First-principles data

- Cu(111), film thickness 4.2 Å: GGA-PBE density of states within about 0.2 eV of the Fermi energy 0.350 states/eV per atom
- TiS(101̄0) in P6₃/mmc, film thickness 11.3 Å: revPBE density of states within about 0.2 eV of the Fermi energy 0.874 states/eV per atom